First-principles data

[SevenNet-l3i5 (machine-learned potential)] cubic GeO3Ti (space group #221) (remark: without LO-TO splitting): ω_max(Γ) = 556 cm-1
[GGA-PBE] orthorhombic O8Si3Sn (space group #71) (remark: without LO-TO splitting): ω_max(Γ) = 886 cm-1